DFT results

| compound | space group | case | theory | DOS near EF (about ±0.4 eV) [states/eV per atom] | ΔE vs. the FM-initialized calculation [meV per Co atom] |
|---|---|---|---|---|---|
| CoAu₃In₃Sn | Pmm2, no. 25 | ISPIN = 1 | DFT-PBEsol | 0.581 | 10.31 |